Q: What does r2SCAN meta-GGA give for Na at the Al position in corundum (aluminum oxide) (in its lowest form at each charge) (remark: not checked against measurements)?
A: The P$_{min}$ (q = -2, E$_{F}$ at VBM), lowest principal value of the elastic dipole tensor P$_{ij}$ (P > 0 for expansion) is 2.7 eV, the middle eigenvalue of the elastic dipole tensor, charge state -2, E$_{F}$ at the valence band maximum (positive for lattice expansion) is 22.3 eV and the highest elastic dipole principal value for the defect with charge -2, Fermi level at the top of the valence band (expansion positive) is 22.3 eV.

Task: estimate the r2SCAN meta-GGA result for an O vacancy complexed with a Zn-on-Ga antisite in IGZO (InGaZnO$_{4}$) (No. 10) (Ga and Zn ordered in rows, charge +1, on the O site with 2 Ga at 1.88 to 2.15 Å and 2 Zn at 1.97 Å) (remark: such values missed their lab check).
Answer: initial-state O 1s core-level binding energy shift relative to the pristine crystal for an atom 2.0 Å from the defect center 0.67 eV, initial-state O 1s core-level binding energy shift relative to the pristine crystal for an atom 2.2 Å from the defect center 0.29 eV, initial-state O 1s core-level binding-energy shift relative to the perfect crystal, averaged over 2 atoms 2.5 Å from the defect center -0.02 eV, initial-state O 1s core-level binding energy shift relative to the pristine crystal for an atom 3.1 Å from the defect center 1.07 eV, initial-state O 1s core-level binding energy shift relative to the pristine crystal for an atom 3.2 Å from the defect center 1.07 eV and initial-state O 1s core-level binding-energy shift relative to the perfect crystal, averaged over 2 atoms 3.4 Å from the defect center 0.59 eV

Task: estimate the scalar-relativistic CCSD(T) result for a free pair of neutral fluorine and chromium atoms (lowest electronic state found, spin-unrestricted) (remark: unlike r2SCAN's).
Answer: number of spin-up minus spin-down electrons with the atoms 1.1 Å apart 1

Q: What does rev-vdW-DF2 give for NH/CoAl(110) with mixed Al/Co termination?
A: The Bader net charge Q$_{ads}$ is -1.06 e, the work function shift on adsorption at 1 adsorbate per 0.91 nm² is -0.25 eV and the wavenumber of the stiffest harmonic adsorbate mode is 3418 cm^-1.

Q: What does r²SCAN+rVV10 give for the (101) surface of α-cristobalite SiO$_{2}$ with 4.9 single silanols per nm², after replacing 1.2 OH per nm² with Cl (1.63 nm² cell)?
A: The broken backbonds per supercell is 0.0.

Task: estimate the r2SCAN meta-GGA result for a single Mo atom inserted into an amorphous SiCN:H network with 39 at.% H (charge 0, mean over cells' lowest sites) (remark: not checked against measurements; the glass is a bond-switching model).
Answer: solution energy with respect to elemental bulk Mo 2.85 eV and incorporation energy relative to an isolated Mo atom -2.76 eV

Q: What does rev-vdW-DF2 give for MoCl$_{4}$ on the (110) surface of molybdenum precovered with 8.0 chlorine atoms per nm² (1.12 nm² cell) (remark: the layer rearranges into a higher form than its reference, and a lower one may exist; an adsorbed state may be short-lived)?
A: The Bader net charge Q$_{ads}$ is -1.01 e, the adsorption-induced work function change is 0.51 eV and the wavenumber of the stiffest harmonic adsorbate mode is 364 cm^-1.

Task: estimate the optB88-vdW//rev-vdW-DF2 result for the reaction Ta((CH3)3CNH)(NH3)* → Ta((CH3)3CN)(NH3)* + H* on N-terminated ε-TaN(10-11) (remark: this method puts whole depositions too far uphill).
Answer: reaction energy for separately adsorbed reactants and products -0.89 eV

Task: estimate the PBE0-D3(BJ) result for the gas-phase reaction TaF4(NH2) → TaF3(NH2) + F.
Answer: BDE at 298 K 587.6 kJ/mol and entropy of reaction at 298 K and 1 bar 158 J/(mol K)

Task: estimate the r2SCAN meta-GGA result for hafnium on a ruthenium site at an I1-type (0001) stacking fault in ruthenium (Ru) (No. 194) (remark: not checked against measurements).
Answer: E$_{seg}$ at the site nearest the fault plane, negative for binding -0.384 eV

Q: What does r²SCAN-D4//ωB97X-D3(BJ) give for the post-reactive complex in the gas-phase abstraction reaction of TaF$_{5}$ with SiH$_{3}$ to give TaF$_{4}$ and SiH$_{3}$F (doublet) (remark: not checked against measurements; strong spin-orbit coupling is left out)?
A: The ΔH(298 K) relative to separated reactants is -54.6 kJ/mol.

Q: What does HSE06 on r²SCAN geometries give for an O atom (bonded to 1 In and 3 Zn; 3.19 Å from the defect) at an O vacancy (charge +2; the missing O was bonded to 1 In and 3 Zn; nearest metals Zn at 2.1 Å, In at 2.2 Å, Zn at 2.3 Å, Zn at 2.4 Å and In at 3.4 Å) in amorphous indium zinc oxide with an atomic In:Zn ratio of 1:3 (remark: such values missed their lab check; a learned potential made the glass; includes a lasting rearrangement of the glass)?
A: The oxygen-17 quadrupolar coupling C_Q is -1.98 MHz.

Q: What does one-shot HSE06 on r²SCAN+rVV10 orbitals and geometries give for a free-standing (110) film of 4 cation layers cut from rutile (P42/mnm) GeO2 (2×1 cell, with 1 H2O taken up on each face per 36 Å² cell) (remark: not checked against measurements; sensitive to the arrangement of H)?
A: The shift in bulk-based ionization potential from the bare-slab value (averaged over both surfaces) is -1.16 eV.

Q: What does DD-PBE0 give for self-trapped holes (a peroxide at charge +2) in amorphous In-Ga-Zn oxide (In:Ga:Zn = 4:1:1) (on atoms within a few Å of an O site at the top of the valence band, originally bonded to In at 2.05 Å, In at 2.11 Å, In at 2.15 Å) (remark: a learned potential made the glass; not checked against measurements, and a related check on crystals missed; a single hole may be bound too weakly; one site in one model)?
A: The charge-state transition level (+2/+1) under the CBM is 1.56 eV, the charge-state transition level (+1/0) under the CBM is 1.75 eV, the charge-state transition level (+2/+1) referenced to the VBM is 1.48 eV and the charge-state transition level (+1/0) referenced to the VBM is 1.30 eV.

Q: What does PBEsol ΔSCF on r²SCAN+rVV10 geometries give for a C atom (in C5H7O2; bonded to H and 2 C) of reacted acetylacetone (enol) (split into C5H7O2 (on Al and N) and H (on N)) on bare AlN(10$\bar{1}$0) surface (coverage 1.08 per nm²) (remark: not checked against measurements; other products may be lower)?
A: The C 1s CLS vs. gaseous acetylacetone (C site bonded to H and 2 C) is -1.96 eV.

Q: What does transition-state theory on ωB97M-V//r²SCAN+rVV10 give for the reaction O-H* + GaEt3 → O-GaEt2* + C2H6 (first ligand exchange) on hydroxylated m-HfO$_{2}$($\bar{1}$11), OH_t = 2.3 nm⁻² and OH_br = 2.3 nm⁻² (t = terminal, br = bridging) (1.31 nm² cell) (remark: r2SCAN+rVV10 missed its lab check on barriers; a higher saddle may lie on the way; other bonds change too)?
A: The log10(k/s⁻¹) from the adsorbed state at 100 °C is 1.4, the log10(k/s⁻¹) from the adsorbed state at 200 °C is 3.7, the log10(k/s⁻¹) from the adsorbed state at 300 °C is 5.3 and the log10(k/s⁻¹) from the adsorbed state at 400 °C is 6.4.

Q: What does r²SCAN on HSE06 geometries give for H in an interstitial position complexed with a Si vacancy in 3C-silicon carbide (3C polytype, charge 0, spin 3/2, about C3v symmetry) (remark: a state with opposed spins is lower; not HSE06's ground state)?
A: The integrated spin density summed over all C sites is 2.79 electrons, the integrated spin density summed over all H sites is 0.09 electrons and the integrated spin density summed over all Si sites is 0.12 electrons.

Task: estimate the r²SCAN+rVV10 result for Re_3/graphene (lowest flat-lying form) (remark: the flat form isn't level).
Answer: minimum intra-cluster Re-Re bond length 2.21 angstrom, nearest-neighbor distance to a surface C atom 2.17 angstrom, net Bader charge of the cluster 0.93 e, total Hirshfeld spin moment of the cluster 1.6 μ_B and metal–support adhesion energy of the whole cluster, with the free cluster held in its adsorbed shape (positive if bound) 1.85 eV

Task: estimate the r2SCAN meta-GGA result for platinum (Pt) (No. 225) (in shear on (111) along [-1-12], other stresses relaxed) (remark: a lower, probably false magnetic state was set aside; past the first instability in r2SCAN).
Answer: lowest vibrational frequency of a small supercell strained 7% in shear (rigid translations removed, imaginary shown as negative) 1.72 THz and lowest vibrational frequency of a small supercell strained 12.2% in shear (rigid translations removed, imaginary shown as negative) 1.18 THz

Task: estimate the r²SCAN ΔSCF on r²SCAN+rVV10 geometries result for an N atom (in C9H24HfN3; bonded to 2 C and Hf; accepting an H bond from N; one of 3 alike) of the adsorbed product of the step N-H* + Hf(NEtMe)4 → N-Hf(NEtMe)3* + HNEtMe on β-Si3N4(0001) with 6.0 NH2 and 6.0 NH per nm² (coverage 0.67 per nm²) (remark: its lab check passed, but had no case like this; the product may have lower forms).
Answer: binding energy E$_{b}$ of the nitrogen 1s level with respect to the vacuum level of the surface without adsorbates (calibrated to one measured line) 401.28 eV, N 1s BE shift from the substrate signal 0.86 eV, initial-state N 1s chemical shift referenced to the substrate signal 0.59 eV and screening component of the substrate-referenced nitrogen 1s binding-energy shift 0.27 eV

Q: What does transition-state theory with Eckart tunneling on ωB97M-V//ωB97X-D3(BJ) give for Ni(CH$_{2}$CHCH$_{2}$)$_{2}$ + Zn(C$_{2}$H$_{5}$)$_{2}$ → Ni(CH$_{2}$CHCH$_{2}$)(C$_{2}$H$_{5}$) + Zn(CH$_{2}$CHCH$_{2}$)(C$_{2}$H$_{5}$) (gas-phase ligand exchange) (remark: not checked against measurements)?
A: The log10 of the per-collision reaction probability at 100 °C in the high-pressure limit is -11.5, the log10 of the per-collision reaction probability at 200 °C in the high-pressure limit is -8.9, the log10 of the per-collision reaction probability at 300 °C in the high-pressure limit is -7.9 and the log10 of the per-collision reaction probability at 400 °C in the high-pressure limit is -7.6.

Q: What does PBEsol ΔSCF on r²SCAN+rVV10 geometries give for an F atom (bonded to 2 Cu of the surface) of intact adsorbed IF5 on pristine Cu(111) (coverage 1.14 per nm²) (remark: not checked against measurements; partly dissociated, with a bond stretched by over 18%)?
A: The chemical shift ΔE$_{b}$ of the F 1s photoelectron line against IF$_{5}$ vapour (F on I, 1.89 Å from its non-hydrogen neighbour) once the substrate's work function before adsorption is added is -4.81 eV.

Q: What does HSE06 ΔSCF on r²SCAN geometries give for an O atom (neighbours Zn at 1.95 Å (which has 4 O), In at 2.13 Å (4 O), In at 2.17 Å (5 O), In at 2.29 Å (5 O); 2.46 Å from the defect) at an O vacancy holding one H (charge +1; as H on metal; the missing O was bonded to 3 In; nearest metals In at 1.8 Å, In at 2.2 Å, In at 2.3 Å, In at 3.2 Å and In at 3.6 Å) in amorphous In-Ga-Zn oxide (In:Ga:Zn = 10:1:1) (remark: not checked against measurements; a learned potential made the glass; without the cell's charged background, about 0.2 eV higher per unit of positive charge)?
A: The oxygen 1s core-level binding energy minus its mean value in the film without defects is 0.55 eV.

Q: What does scalar-relativistic LDA give for a free pair of neutral argon and zirconium atoms (lowest electronic state found, classical scattering by the repulsive part of the potential, by centre-of-mass energy) (remark: not checked against measurements)?
A: The σ$_{MT}$(E = 100 eV) is 4.19 Å², the σ$_{MT}$(E = 300 eV) is 2.48 Å², the σ$_{MT}$(E = 1000 eV) is 1.23 Å² and the σ$_{MT}$(E = 3000 eV) is 0.589 Å².